Calculated properties

SmAgIn2 (I4/mmm) / r2SCAN meta-GGA / λ$_{ep}$⟨(ħω)²⟩ in r²SCAN, including any correction for spin–orbit coupling: 40 meV² / electron-phonon-coupling-weighted log-average phonon energy: 8.8 meV
UCo$_2$Ga (P6$_3$/mmc, no. 194) / r2SCAN meta-GGA / volume: 15.4 Å³/atom
AgMg$_2$GaS$_4$ (I$\bar{4}$2m, no. 121) / r2SCAN+rVV10 / shear modulus G: 20 GPa / Young's modulus E: 55 GPa
CuPt-ordered GaAlAs2 (R3m) / G₀W₀@r2SCAN (with r2SCAN's spin-orbit coupling added) / calculated smallest direct gap from G0W0 with spin-orbit coupling: 1.88 eV / calculated difference between the direct and fundamental band gaps (G0W0+SOC): 0.00 eV
D022 TiAl$_3$ (I4/mmm, no. 139) / r2SCAN, from the optical spectrum / Drude plasma frequency: 4.41 eV
CuHg2Se3 (Imm2) / Meep, on r2SCAN / polarization extinction ratio (PER) of the wire grid at 193 nm: 30.2 dB / WGP transmission T (λ = 193 nm): 27 %
Ag2HgSiSeS3 (Pc), (110) surface / r2SCAN meta-GGA / surface energy: 0.21 J/m^2
Hf$_3$Si$_2$ (P4/mbm, no. 127) / r2SCAN meta-GGA / color coordinate difference a* − b*: -3.8
RuAsTe (P21/c) / r2SCAN+rVV10 / shear modulus G: 95 GPa / Young's modulus E: 231 GPa
ordered VW$_{0.5}$Mo$_{0.5}$ (F$\bar{4}$3m, no. 216) / r2SCAN, for the best-conducting or the mean polarisation (remark: above a zero of ε1 at 1.97 eV that is too damped to count) / E$_{pl}$ of the lowest plasmon mode (best-conducting or average polarization): 10.94 eV
LaPtSi$_2$ (Cmcm, no. 63), (110) surface / r2SCAN meta-GGA / work function: 2.93 eV
ZnAlON (Pca2$_1$, no. 29) / HSE06 with spin-orbit coupling where it matters, at 300 K / density of states effective mass of holes calculated with the HSE06 hybrid functional: 2.20 m0
In$_2$MoO$_6$ (P321, no. 150) / r2SCANh / calculated band gap: 3.24 eV
In2SbP (I-42d) / r2SCAN meta-GGA / electron-phonon coupling strength calculated with r2SCAN at a hole concentration of 0.05 per atom: 0.244 / logarithmic average phonon frequency ω$_{log}$ at 0.05 holes per atom in r2SCAN: 11.7 meV / anisotropic T$_c$ at a doping of 0.05 holes per atom (r2SCAN): 0.0 K / superconducting T$_c$ at 0.05 holes/atom (r2SCAN): 0.0 K
Ge$_5$Te$_6$ (R$\bar{3}$m, no. 166) / HSEsol / ρ: 6.47 g/cm³ / E$_{compound}$ − E$_{competing}$ phases: 27 meV/atom
Ga$_4$P$_3$N (Amm2, no. 38) / r2SCAN+rVV10 / E$_f$: -0.37 eV per atom